Computed values

Compound; Case; Functional; Remark; Adsorption energy before reaction (negative if bound) [eV]
(10-10) surface of β-Si3N4 terminated by NH2 (4.5 nm⁻²) and NH (4.5 nm⁻²); etch step (*N)3Si(NH2) + HCl(g) → (*N)3SiCl + NH3(g) (HCl replacing NH2), 1.32 nm² slab model; HSE06-D3(BJ)//r²SCAN+rVV10 with a ωB97M-V cluster correction; "not checked against measurements; a proton is already shared or passed in the adsorbed state"; -1.47